r2SCAN+rVV10 predicts that the reaction Na-O + H2O → Na-OH + H-O of one molecule with one Na-O bond in amorphous Na2Si2O5 (at one 2.23 Å bond picked as typical, with the attacked Na bonded to 5 O, and the leaving O to 1 Si and 3 Na at angles of 97°, 97° and 134° to the bond, before the molecule comes) (remark: a learned potential made the glass) has a QTAIM charge of the attacked Na center of 0.88 e and a Bader charge of the leaving oxygen of -1.62 e.